formula, space group, case, functional, result
In3GaTe4, P3m1, -, r2SCAN+D3(BJ), Hill shear modulus 14.09 GPa; isotropic Young's modulus in the Voigt–Reuss–Hill (VRH) scheme 34.98 GPa; elastic stiffness coefficient c11 61.02 GPa; elastic stiffness coefficient c12 18.33 GPa; elastic stiffness coefficient c13 9.47 GPa
In3N2As, Imm2, -1% biaxial strain in the (001) plane, PBE, calculated band-gap energy 0.00 eV
Ga₂InSb₃, P3m1, -, PBEsol, mean atomic volume 30.6 Å³/atom
YScSi2O7, C2/c, C2 order with 33% unlike pairs, PBE, average electron effective mass 3.01 m₀